Calculated properties

Cu3In2AlO6 (C2/m) | TPSS (remark: doubtful) | hole effective mass mh* harmonically averaged over directions 3.597 m_0